First-principles data

At the ωB97X-D3(BJ) level, the gas-phase protolysis Zn(C2H5)(NH2) + NH3 → Zn(NH2)2 + C2H6 shows a length of the reacting Zn–C bond in the first reactant of 1.94 angstrom, a first-reactant Mayer bond order for the Zn–C bond that undergoes reaction of 1.01, a q(Zn) (Hirshfeld, reactant 1) of 0.50 e, a R_H–N (reacting bond in reactant 2) of 1.01 angstrom and a Mayer bond order (MBO) of the reactive H–N bond in the second reactant of 1.00.

According to DFT-HSE06, the complex formed by iron incorporated on the gallium sublattice and magnesium incorporated on the gallium sublattice (FeGa–MgGa) in β-gallium oxide (space group C2/m) (charge 0, spin 2, on the Ga site with 6 O at a mean 2.00 Å and the Ga site with 6 O at a mean 2.00 Å, about C1 symmetry, nucleus: O with 2 Ga at 1.87 to 1.99 Å and 1 Fe at 1.89 Å, 1.89 Å from the atom with the most spin) has a p contribution to the site's PAW-sphere spin magnetisation of 0.025 electrons.

According to rev-vdW-DF2//r2SCAN+rVV10, the reaction 1/2 Br2(g) → Br(surface) on initially bare Ru(10-10), after adsorbing 13.1 Br per nm² (0.92 nm² cell) (remark: r2SCAN+rVV10 missed its lab check; a rebuilt layer, which a real surface needn't reach; its electronic state is in doubt; r2SCAN+rVV10's magnetism here may be an artefact) has an average reaction energy from zero to this coverage of -1.47 eV and an interval-averaged reaction energy (coverage from 8.7/nm² to the current coverage) of -0.09 eV.

At the r2SCAN on PBEsol geometries level, randomly distributed Ge_Ta substitutional defects in tantalum (space group Im-3m) (3.0 per 100 lattice sites) shows an electronic density of states at the Fermi energy, N(E<sub>F</sub>) of 1.1 states/(eV atom).

According to r2SCAN+rVV10, one He atom in a-Hf<sub>2</sub>Si<sub>2</sub>O<sub>5</sub>N<sub>2</sub> (at one cell's bottleneck, in a ring of 2 Hf, 2 Si, 2 N and 2 O atoms, centred 1.84 Å from the nearest atom of the undisturbed glass, closest contact He to O 2.06 Å, at the transition state) (remark: a learned potential made the glass) has a maximum guest harmonic frequency in the frozen-host approximation of 810 cm⁻¹ and a harmonic vibrational frequency of the guest's 2nd highest mode with the glass atoms frozen of 610 cm⁻¹.

According to transition-state theory on r2SCAN+rVV10, the reaction Ga-O + H2O → Ga-OH + H-O of one molecule with one Ga-O bond in a-InGaZnO<sub>4</sub> (at one 1.84 Å bond picked as typical, with the attacked Ga bonded to 4 O, and the leaving O to 2 Ga and 1 Zn at angles of 115° and 122° to the bond) (remark: not checked against measurements; a learned potential made the glass; other bonds change too; the search is unsure in glasses with a metal; includes the molecule's move from another atom, where it may react more easily; the attacked bond doesn't fully break; a higher saddle may lie on the way; no tunnelling or back reaction) has a log10 of the rate constant in s⁻¹ from the pre-reaction complex at 400 °C of 5.1 and a log10 of the rate constant in s⁻¹ from the pre-reaction complex at 900 °C of 8.7.

According to DFT-r2SCAN, an In atom (with a share of the trapped electrons; neighbours O at 2.12, 2.21, 2.23, 2.34 and 2.41 Å; nearest metal In at 2.78 Å; 2.61 Å from the defect) at interstitial H (charge -1; as a hydroxyl; nearest metals Ga at 2.4 Å, Ga at 2.6 Å, In at 2.6 Å, Ga at 2.7 Å and In at 3.0 Å) in amorphous InGaO_x (In/Ga = 1/2) (remark: such values missed their lab check, which had only other elements; a learned potential made the glass; metals trap two of the electrons, and in HSE06 such forms are almost never as stable as charge +1) has a C_Q (e²qQ/h) of ¹¹⁵In of 283 MHz and an asymmetry parameter η of the electric field gradient tensor of 0.76.

According to r2SCAN with HSE06 band edges, tantalum incorporated on the silicon sublattice (TaSi) in silicon carbodiimide nitride (space group Aea2) (with chemical potentials relative to the elements of -3.38 eV for Ta and -2.98 eV for Si) (remark: the host itself is unstable; the chemical potentials are unsure; the defect may not keep this charge in a larger cell; an unsure finite-size correction; not checked against measurements) has a formation energy in the -4 charge state with the Fermi level at the valence band maximum of 23.53 eV.

According to HISS, the complex formed by aluminum incorporated on the silicon sublattice and a silicon antisite on the nitrogen site (AlSi–SiN) in beta-silicon nitride (on the N site with 3 Si neighbours at a mean 1.74 Å, net spin 1 μB at charge -1 and 0 μB at charge -2) (remark: one charge is never the lowest (negative U); the pair isn't bound at some charges) has a configuration coordinate displacement ΔQ for the -1/-2 transition of 3.83 amu^½ Å and a maximum atomic displacement between charge states -1 and -2 of 0.57 angstrom.

At the ωB97X-D3(BJ) level, the gas-phase abstraction MoCl4 + GeH3 → MoCl3 + GeH3Cl shows a quartet-path activation entropy (298 K, 1 bar) relative to the isolated reactants of -156.0 J/(mol K) and a ΔZPE‡ (quartet path, from separated reactants) of 10.4 kJ mol⁻¹.

According to DFT-r2SCAN, the F-43m ZnTe host with iodine incorporated at 3.12% of the tellurium lattice positions (5.6×10²⁰ cm⁻³) (periodic array of neutral dopants, at the undoped r2SCAN+rVV10 lattice, no spin-orbit coupling) (remark: the same calculation in HSE06 missed its lab check) has a computed change in E<sub>g</sub> with doping (host-like valence edge to host-like conduction edge) of -0.006 eV.

According to r2SCAN+rVV10, the reaction Nb-O + HBr → Nb-Br + H-O of one molecule with one Nb-O bond in a-Nb<sub>2</sub>O<sub>5</sub> (at one 2.01 Å bond picked as typical, with the attacked Nb bonded to 5 O, and the leaving O to 2 Nb at an angle of 141° to the bond, in the product) (remark: a learned potential made the glass; other bonds change too; the molecule splits at another bond first; the attacked bond doesn't fully break) has a Bader charge on the attacked Nb atom of 2.78 e, a Bader charge on the leaving O atom of -1.24 e, a q<sub>Bader</sub>(Br of the molecule) of -0.55 e and a transferred-H Bader charge of 0.65 e.

At the optB88-vdW on rev-vdW-DF2 geometries level, an ordered monolayer of the carboxylic acid C9H18O2 (R-COOH → RCOO* + H*, R = octyl, H* on a surface anion) on bare rutile SnO2(110) (2.33 molecules per nm², 1 per cell) (remark: not checked against measurements; sensitive to the slab's thickness) shows a per-molecule reaction energy ΔE<sub>r</sub> (from the uncoated surface and gaseous reactant, ΔE<sub>r</sub> < 0 favorable) of -3.37 eV.

According to ωB97M-V/SMD//B3LYP-D4, the aqueous oxidation of the Ge-Si bond of GeH2-Si on an edge of a ten-atom cage cut from silicon and capped with H, as on a (100) face, with Si elsewhere (a cluster model of SiGe) by H2O2 (3 further explicit waters, etchant at 1 mol/L, multistep oxidation) (remark: this method missed its lab check) has a G(reactant complex) − G(separated reactants) at 25 °C of 26.1 kJ mol⁻¹, a ΔG(INT) vs. separated reactants (bond intact, 25 °C) of 99.6 kJ mol⁻¹, a Gibbs energy of the second transition state relative to the separated reactants (Ge-O forms, Ge-Si breaks, O-O breaks and H transfer, 25 °C) of 132.6 kJ/mol and a relative Gibbs energy of the post-reaction complex (25 °C, separated reactants as zero) of -374.3 kJ mol⁻¹.

At the r2SCAN+rVV10 level, the band of the Si-O stretch of OH bonded to Si (the higher in wavenumber of 2 such; one mode per cell) at the reacting site before the step O-Hf(C5H5)(NMe2)2* → O-HfH(C5H5)(NMe2)* + MeN=CH2 (earlier: HfCp(NMe2)3 binds at O-H and loses NMe2 as HNMe2) on hydroxylated α-cristobalite SiO<sub>2</sub>(101) (single silanols, 4.9 OH/nm²) (1.6 nm² cell) (remark: not checked against measurements) shows an IR band intensity per simulation cell (electric field along the surface normal) of 76 km/mol.

According to DFT-r2SCAN, fluorine incorporated on the antimony sublattice (FSb) in Al8 As7 Sb1 (space group F-43m) (an ordered alloy) has a Bader charge of the F atom in charge state +2 of -0.98 e and a Bader charge of the F atom in charge state 0 of -1.02 e.